| Formula | Symmetry | Method | Result |
|---|---|---|---|
| Ba$_2$PdCu$_2$ | No. 12 | DFT (r2SCAN) | formation energy -0.21 eV/atom |
| CsMnF4·2H2O | C2/c | r²SCAN+U | elastic constant (C11) 44.0 GPa; elastic constant (C12) 15.0 GPa; elastic constant (C13) 24.3 GPa; elastic constant (C22) 26.8 GPa; elastic constant (C23) 13.1 GPa; elastic constant (C33) 33.1 GPa |
| CsPHS3 | Cm | r²SCAN+rVV10 shifted to the HSE06 gap | refractive index at long wavelengths 2.06; electronic permittivity 4.26; refractive index at 589 nm 2.14; birefringence at long wavelengths 0.090; birefringence at 589 nm 0.104; Abbe number 20 |
| Sr3Si4 | Immm | DFT (r2SCAN) | states at the Fermi level per eV per atom of its element (Sr 4d) 0.63; states at the Fermi level per eV per atom of its element (Si 3p) 0.29 |
| ordered Sn$_{0.75}$Ge$_{0.25}$S | No. 6 | r²SCAN+rVV10 | mean electron effective mass 0.33 m_e |
| Mg6AuZn5 | P2/m | DFT (r2SCAN) | colour CIELAB (L*) 95; colour CIELAB (a*) -1; colour CIELAB (b*) 9; colour CIELAB (C*) 9 |
| Ba2Au4In3Ga | P-4m2 | DFT (r2SCAN) | field gradient Vzz (Ba) 1.20 ×10²¹ V/m²; field gradient's asymmetry (Ba) 0.11; quadrupole coupling size (Ba) 6.86 MHz; highest NQR line (Ba) 3.44 MHz; field gradient Vzz (Ga) -1.60 ×10²¹ V/m²; field gradient's asymmetry (Ga) 0.00 |
| Mg$_4$NiIn | No. 15 | DFT (r2SCAN) | nearest neighbours (Mg–Ni) 2.56 Å; nearest neighbours (Mg–In) 2.96 Å |
| BaAl$_2$ | No. 191 | DFT (r2SCAN) | states at the Fermi level per eV per atom of its element (Ba 5d) 0.54; states at the Fermi level per eV per atom of its element (Al 3p) 0.60 |
| CrNiPt$_2$ | No. 139 | DFT (r2SCAN) | plasma frequency 5.05 eV; rms Fermi velocity 3.84 ×10⁵ m/s; resistivity times mean free path 7.96 ×10⁻¹⁶ Ω m²; lowest plasma frequency 4.19 eV; highest plasma frequency 5.44 eV; resistivity times mean free path along best axis 7.01 ×10⁻¹⁶ Ω m² |
| Tl$_2$V$_3$Br$_8$ | No. 12 | r²SCAN+U+rVV10 | electron density of states mass 3.7 m_e; effective density of conduction states at 300 K 1.8e+20 per cm³; distance to the next conduction band of its spin 0.01 eV; distance to the conduction bottom of the other spin 0.08 eV; hole mass 7.9 m_e; hole density of states mass 7.8 m_e |
| Ta$_2$PdS$_5$ | No. 12 | DFT (r2SCAN) | elastic constant (C44) 21.5 GPa; elastic constant (C55) 2.1 GPa; elastic constant (C66) 29.5 GPa; elastic constant (C15) -1.6 GPa; elastic constant (C25) 0.0 GPa; elastic constant (C35) 4.1 GPa |
| Na$_3$AgF$_6$ | No. 14 | DFT (r2SCAN) | volume 13.1 Å³/atom |
| PbCe₄S₈ | C2/m, monoclinic | r²SCAN+rVV10 | formation energy -1.85 eV/atom |
| NbPt | No. 123 | DFT (r2SCAN) | states at Fermi level with spin-orbit coupling 0.55 per eV per atom; cohesive energy with spin-orbit coupling 6.45 eV/atom |
| Ca$_2$Zn$_{15}$In$_2$ | No. 166 | DFT (r2SCAN) | colour CIELAB (L*) 88; colour CIELAB (a*) 0.00; colour CIELAB (b*) -1; colour CIELAB (C*) 1 |
| C$_{12}$H$_{10}$BiI$_3$N$_2$ | No. 2 | r²SCAN+rVV10 | hole mass (at 8° from [011]) 2.6 m_e; hole mass (at 14° from [11−1]) 6.7 m_e; hole mass (at 24° from the normal to the bc plane) 19 m_e |
| Ti$_2$Ni$_2$PdPtAl$_2$ | No. 115 | DFT (r2SCAN) | reflectance (450 nm) 47 %; reflectance (550 nm) 47 %; reflectance (633 nm) 42 %; reflectance (650 nm) 42 % |
| MgRuGa$_5$ | No. 123 | DFT (r2SCAN) | mean Bader basin volume (Mg) 5.6 Å³; mean Bader basin volume (Ru) 20.5 Å³; mean Bader basin volume (Ga) 18.4 Å³ |
| BaSr2Mn2Si4O14 | C2 | r²SCAN+U | mean Bader basin volume (Ba) 23.7 Å³; mean Bader basin volume (Sr) 16.6 Å³; mean Bader basin volume (Mn) 8.1 Å³; mean Bader basin volume (Si) 2.8 Å³; mean Bader basin volume (O) 15.0 Å³ |
| LaRuPd$_2$Ga$_4$ | No. 166 | DFT (r2SCAN) | volume 17.8 Å³/atom |
| Ni7Ir3Si4 | C2/m | DFT (r2SCAN) | volume 11.6 Å³/atom |
| C$_{10}$H$_{14}$MgN$_4$O$_8$ | No. 2 | hybrid DFT (HSE06) | calculated band gap 4.77 eV |
| YNb$_2$Ga$_2$ | No. 139 | DFT (r2SCAN) | permittivity at 633 nm (ε1) 8.6; permittivity at 633 nm (ε2) 14 |
| BaRhO3 | P63/mmc | DFT (r2SCAN) | site moments (Rh) 0.23 μB; site moments (O) 0.07 μB |
| CrTa$_3$(PO$_4$)$_6$ | No. 146 | r²SCAN+U | bulk over shear modulus 1.45; longitudinal sound speed 5.64 km/s; transverse sound speed 3.39 km/s; mean sound speed 3.75 km/s; Debye temperature 463 K; minimum lattice thermal conductivity 1.2 W/(m K) |
| ordered K$_{0.8}$Na$_{0.2}$F | No. 166 | DFT (r2SCAN) | r2SCAN gap without the coupling 6.84 eV |
| La$_6$Co$_2$Ru | No. 12 | DFT (r2SCAN) | interband ε2 (3 eV) 17; interband ε2 (5 eV) 5.8 |
| K$_3$BiNp$_2$Se$_6$ | No. 12 | r²SCAN+rVV10 | net magnetic moment 0.00 μB/atom |
| GaCr2Ti2S8 | Imm2 | hybrid DFT (HSE06) | calculated least direct gap 1.39 eV |
| Ti$_3$NbZn | No. 12 | DFT (r2SCAN) | bulk modulus 110 GPa |
| La$_2$Pt$_6$SnB | No. 166 | DFT (r2SCAN) | interband ε2 (0.5 eV) 46; interband ε2 (0.75 eV) 26; interband ε2 (1 eV) 29; interband ε2 (1.25 eV) 33; interband ε2 (1.5 eV) 26; interband ε2 (2 eV) 25 |